Computed values

Formula & Space group & System & Theory & Remark & Result \\
\hline
silicon substituted for carbon near the interface of SiO$_{2}$ with the (1$\bar{1}$00) face of 4H-SiC & - & at a depth of 0.2 Å in amorphous SiO$_{2}$ from interface 1, with 1 O and 3 Si nearest neighbors & HSE06 hybrid DFT & one site in one model; this method missed its lab check & isotropic hyperfine coupling constant A$_{iso}$ of the 29Si nucleus with the most spin density, charge state +1 -43.9 MHz \\
stack of Al2O3 on In-terminated InAs(001) & - & interface 1, the upper cation-terminated (001) face of InAs against Al2O3 & HISS & one small model of the interface; the same calculation in HSE06 missed its lab check & valence band discontinuity, E$_{v}$(InAs) − E$_{v}$(amorphous Al$_{2}$O$_{3}$) 2.85 eV; conduction band offset (CBO) of amorphous Al$_{2}$O$_{3}$ relative to InAs, positive if the amorphous Al$_{2}$O$_{3}$ CBM is higher 3.10 eV \\
the bcc Mo(110) / 15 atomic planes of N-terminated rock-salt TiN(111) / bcc Mo(110) junction & - & listed from the bottom up, matched at 10:9:10 surface cells, strained by up to 0.9%, close-packed rows parallel & r2SCAN meta-GGA & an idealized interface & spacing between the terminal TiN plane and the first plane of the upper Mo 1.24 Å; closest N-Mo approach between the TiN and the upper Mo 2.08 Å; closest Ti-Mo approach between the TiN and the upper Mo 2.91 Å \\
decomposition of surface-bound CF$_{4}$ to surface-bound CF$_{3}$ and fluorine adatom on Rh(111) & - & - & rev-vdW-DF2 & not checked against measurements & energy change of the surface reaction, each species adsorbed on its own -0.13 eV \\
zinc-blende GeSi & F$\bar{4}$3m & $\mathrm{Mg_{i}}$ defect & HSE06 hybrid DFT & a lower state may be missing; a less sure level; may be too deep; this method missed its lab check & charge-state transition level (2+/1+) referenced to the VBM 0.77 eV; charge-state transition level (2+/1+) under the CBM 0.32 eV \\
conversion of adsorbed CH$_{3}$CH and adsorbed oxygen into adsorbed CH$_{3}$C and adsorbed OH on Ir(211) & - & - & RPBE//rev-vdW-DF2 & not checked against measurements & energy change of the surface reaction, each species adsorbed on its own -0.16 eV \\
H-terminated Si(001)-(2×1) apart from the reaction site, with one subsurface Sn atom directly below the reaction site & - & reaction Cl* + H* → HCl(g) (recombinative desorption) at neighbouring atoms of two dimers in one row (Si-Cl and Si-H), surface supercell of 2.36 nm² & HSE06-D3(BJ)//r2SCAN+rVV10 & r2SCAN+rVV10 missed its lab check on barriers; a lower path may exist & E$_{a}$ 2.95 eV; activation energy of the reverse reaction starting from the adsorbed products 0.12 eV; E$_{a}$,overall incl. desorption (largest energy increase from any state to a later one) 3.14 eV \\
a free-standing (100) film of 6 cation layers cut from polar orthorhombic (Pca21) HfO2 & - & polar axis c, 1×2 cell, bare, doped with 2 Gd for Hf and 1 O vacancy per 51 Å² cell, dopants in the outermost cation layer & one-shot HSE06 on r2SCAN+rVV10 orbitals and geometries & not checked against measurements; the doped film is only metastable; the k-mesh can miss a band edge; 4f levels left out & IP (surface near the dopants) 7.45 eV; ionisation potential of the surface furthest from the dopants 8.45 eV; electron affinity of the surface near the dopants 2.40 eV; electron affinity of the far surface 3.39 eV; computed energy band gap (counting any surface states) 5.05 eV \\
Mo(110)-(2×1)-O (θ = 1/2, 3-fold hollow sites) & - & Ru atom (bonded to 6 C, and to 2 O and Mo of the surface) of intact adsorbed (benzene)(1,3-cyclohexadiene)ruthenium, 0.89 nm⁻² coverage & PBEsol ΔSCF on r2SCAN+rVV10 geometries & its lab check passed, but had no case like this; partly dissociated, with a bond stretched by over 18%; its calibration, in a metal, may not carry over; at best metastable, as a reacted form is lower; less sure for a transition metal in a compound & Ru 3d5/2 BE (vs. E$_{F}$, one-point calibration to experiment) 279.80 eV \\
anatase TiO$_{2}$ & I4$_{1}$/amd & $\mathrm{N_{O}}$–$\mathrm{Al_{Ti}}$ center, ground-state structure at each charge state q & HSE06 hybrid DFT & the supercell may bias an open shell's anisotropy; not checked against measurements & ε(+4/+1) − E$_{VBM}$ at ΔV/V = -1.5% (hydrostatic) 2.225 eV; (+4/+1) charge transition level above the VBM at -2% biaxial strain in the (001) plane 2.241 eV; ε(+4/+1) − E$_{VBM}$ for the lowest-energy orientation under [100] uniaxial stress at -1% strain 2.272 eV \\
gas-phase reaction SnCl3(NHiPr) → SnCl3(NH2) + propene & - & - & CCSD(T)//PBE0-D3(BJ) & not checked against measurements & single-step barrier height in enthalpy at 298 K 279.3 kJ mol⁻¹ \\
loss of H⁻ from InH$_{2}$(AsH$_{3}$) on gas-phase electron attachment to leave neutral InH(AsH$_{3}$) & - & - & CCSD(T)//ωB97X-D3(BJ) & not checked against measurements & thermodynamic threshold (T = 0 K) 0.76 eV \\
two-atom system of uncharged Zn and Hf in free space & - & unrestricted formalism, lowest electronic state obtained & scalar-relativistic MP2 & unlike r2SCAN's & N$_{α}$ − N$_{β}$ at R = 1.4 Å 0.00 \\
α-cristobalite SiO$_{2}$(101) with a single-silanol density of 4.9 nm⁻² & - & reaction O-AlCl2* + OH → O-AlCl(OH)* + Cl (ligand's substitution by a radical; following O-H* + AlCl3 → O-AlCl2* + HCl; the grafted Al is bonded to one O and one OH of the surface), simulation cell of area 1.63 nm² & r2SCAN+rVV10 & not checked against measurements & TS energy relative to isolated reactants -0.89 eV; E$_{a}$,rev (from adsorbed products) 0.16 eV \\
substitutional N on the O site in amorphous Ga-Zn-O (Ga:Zn = 1:2) & - & on a host O site, original nearest neighbours Ga (1.86 Å), Ga (1.87 Å) and Zn (2.00 Å) & r2SCAN meta-GGA & a learned potential made the glass; not checked against measurements, and a related check on crystals missed; a single hole may be bound too weakly; one site in one model & charge-state transition level (1+/0) under the CBM 1.10 eV; charge-state transition level (0/1-) under the CBM 0.87 eV; charge-state transition level (1+/0) referenced to the VBM 0.44 eV; charge-state transition level (0/1-) referenced to the VBM 0.67 eV \\
monoclinic HfO$_{2}$ & P2$_{1}$/c & $\mathrm{Sn_{Hf}}$ defect, M$_{tot}$ = 1 μ_B at q = +1, M$_{tot}$ = 0 μ_B at q = 0 & HSE06 hybrid DFT & such energies were too low in their lab check & vertical emission energy for radiative electron capture at charge state +1 4.33 eV \\
Si & - & $\mathrm{F_{i}}$–$\mathrm{Sn_{Si}}$ center, charge 0, spin 1/2, about Cs symmetry, nucleus: Si with 4 Si at 2.33 to 2.36 Å, 5.42 Å from the atom with the most spin, mean of 2 alike & r2SCAN on HSE06 geometries & this charge is never the stable one; probably depends on the cell's size & spin density integrated over the atom's Voronoi cell 0.019 electrons \\
amorphous SiOCN containing 11 atomic percent hydrogen (modeled as Si$_{40}$O$_{40}$N$_{18}$C$_{10}$H$_{14}$) & - & reaction Si-O + H2 → Si-H + H-O of one molecule with one Si-O bond, for one representative 1.63 Å Si–O bond, attacked Si coordinated by 3 O and 1 C, leaving O by 2 Si, Si–O–Si angle 160° & r2SCAN on r2SCAN+rVV10 geometries & not checked against measurements; the glass is a bond-switching model & energy of the pre-reaction complex relative to the gas-phase molecule and the bare glass 0.31 eV \\
the reaction Ru(PF3)2* → Ru(PF3)* + PF3* on Ru(0001) & - & - & harmonic transition-state theory on RPBE//rev-vdW-DF2 & a bond is so stretched that an adsorbate may be little more than its pieces; a ligand is bound by another atom than usual; an earlier saddle may be higher & log10 of the reverse rate constant in s⁻¹ at 300 °C, per site at unit coverages 5.3 \\
CaCuP & P6$_{3}$/mmc & crystal structure from r2SCAN & r2SCAN meta-GGA & its Fermi surface is small, so slight doping could change this greatly; it has a gap, or nearly one, in some functional, so may be no metal & ρλ along the a axis at constant λ 459 ×10⁻¹⁶ Ω m²; ρλ along the c axis at constant λ 991 ×10⁻¹⁶ Ω m²; ρ×λ figure of merit (constant mean free path, from the isotropic average of the conductivity tensor) 559 ×10⁻¹⁶ Ω m² \\
LaRhGe$_{2}$ & Cmcm & geometry optimized at the r²SCAN level, axis convention c < a < b & r2SCAN with spin–orbit coupling & - & average carrier speed at the Fermi level 6.35 ×10⁵ m/s \\
a-Al$_{2}$O$_{3}$ with Ru(0001) top and bottom electrodes & - & Al atom (bonded to 3 O at 1.74 to 1.86 Å and 3 Ru at 2.60 to 2.73 Å; 2.1 Å into the amorphous Al2O3 from the electrode's outer plane) in a stack & r2SCAN ΔSCF & atoms' shifts narrowly missed their lab check; one small model of the interface; the stack has a lower, rebuilt form; the oxide's binding energies are probably too high & Al 2p BE (vs. E$_{F}$, calibrated to one measured line) 73.31 eV \\
the gas-phase dissociative electron attachment e⁻ + Hf(NEt2)4 → Hf(NEt2)3⁻ + NEt2 & - & - & r2SCAN-D4//ωB97X-D3(BJ) & not checked against measurements & thermodynamic threshold (T = 0 K) 3.79 eV \\
SiH(GeH$_{3}$)$_{2}$-H + H$_{2}$O$_{2}$ reaction (aqueous Si-H oxidation, cluster model of SiGe) & - & stepwise oxidation mechanism, 3 additional explicit waters, etchant concentration 1 mol/L & PBE0-D3(BJ)/SMD//B3LYP-D4 & this method missed its lab check & activation free energy at 25 °C (largest rise from the reactants or any earlier minimum) 131.4 kJ mol⁻¹; log₁₀(k$_{TST}$/s⁻¹) per bond (25 °C, [etchant] = 1 M) -10.2 \\
loss of F⁻ from BH$_{2}$F on gas-phase electron attachment to leave neutral BH$_{2}$ & - & - & ωB97M-V//ωB97X-D3(BJ) & not checked against measurements & thermodynamic threshold (T = 0 K) 3.98 eV \\
GaSb & - & $\mathrm{Si_{i}}$ defect & G0W0@r2SCAN + r2SCAN+rVV10 relaxation energies & an unsure finite-size correction; a lower state may be missing; spin-orbit coupling matters here, and is left out; a charge may not be stable; not converged with the cell's size; not checked against measurements & charge-state transition level (2+/1+) referenced to the VBM 0.64 eV; charge-state transition level (1+/0) referenced to the VBM 0.66 eV; charge-state transition level (0/1-) referenced to the VBM 0.98 eV \\
HfZrO4 & Pc & C on O's site next to interstitial H, polar orthorhombic phase, Hf and Zr in alternate (001) planes, charge -3, on the O site with 2 Hf at 2.13 to 2.25 Å and 2 Zr at 2.13 to 2.26 Å, atom: O with 2 Hf at 2.05 to 2.30 Å, 2 Zr at 2.18 to 2.35 Å and 3 O at 2.47 to 2.52 Å, 2.2 Å from the defect & r2SCAN meta-GGA & - & ground-state Bader charge of O -1.33 e; O Bader charge variation ΔQ with respect to the perfect lattice -0.01 e \\
aqueous half-reaction [MoOF3(HF)(H2O)] + H⁺ + e⁻ ⇌ [MoF4(H2O)2] & - & - & ωB97M-V/SMD//B3LYP-D4 with no outer waters & this method missed its lab check; the method's mean absolute error on like measurements is 0.49 V; a structure keeps a stray imaginary mode & standard reduction potential E° versus the standard hydrogen electrode 0.38 V \\
β-Si$_{3}$N$_{4}$ & - & $\mathrm{Cr_{Si}}$ defect, ground-state structure at each charge state q & HSE06 hybrid DFT & the supercell may bias an open shell's anisotropy; not checked against measurements & slope of the defect formation energy versus biaxial strain in the (001) plane (tensile positive) for charge state 0 -89 meV/%; lowest slope of formation energy vs. tensile strain among defect orientations, uniaxial stress along [100], charge 0 -48 meV/%; highest slope of formation energy vs. tensile strain among defect orientations, uniaxial stress along [100], charge 0 -11 meV/% \\
amorphous phase of In-Ga-Zn-O with 1:1:4 cation stoichiometry & - & O atom (of a hydroxyl; neighbours Ga at 1.90 Å (which has 4 O), Zn at 2.04 Å (4 O); H at 0.981 Å; 0.98 Å from the defect) at interstitial H (charge +1; as a hydroxyl; nearest metals Ga at 2.4 Å, Zn at 2.6 Å, In at 2.6 Å, Ga at 3.1 Å and Ga at 3.5 Å) & HSE06 on r2SCAN geometries & such values missed their lab check; a learned potential made the glass & ¹⁷O NMR quadrupolar coupling parameter C_Q -5.59 MHz; EFG asymmetry parameter η 0.85 \\
GaN & - & $\mathrm{Mg_{Ga}}$ defect, charge 0, spin 1/2, about C1 symmetry, nucleus: Ga with 4 N at 1.90 to 1.96 Å, 1.9 Å from the atom with the most spin, mean of 2 alike & HSE06 hybrid DFT & may not be the lowest state of this charge; the cell is far too small for this state & ⁶⁹Ga nuclear quadrupole coupling eQV_zz/h -11.5 MHz; EFG asymmetry parameter η 0.14; spin density integrated over the atom's Voronoi cell -0.002 electrons; N$_{s}$↑ − N$_{s}$↓ in the atom's PAW sphere -0.002 electrons; spin-up minus spin-down p occupation in the atom's PAW sphere -0.002 electrons; d-orbital spin population in the atom's PAW sphere 0.003 electrons \\
substitutional Si at the Al site in an amorphous Al$_{2}$O$_{3}$ stack between W(110) electrodes with 6.2 extra O/nm² & - & N = 8.8×10¹³ cm⁻², a-Al$_{2}$O$_{3}$ site coordinated to 4 O, 3.1 Å from the electrode's outermost plane at interface 1 & r2SCAN meta-GGA & one site in one model; only its sign was checked against measurements & shift of the metal/oxide barrier for electrons (positive toward higher effective work function) -0.20 eV \\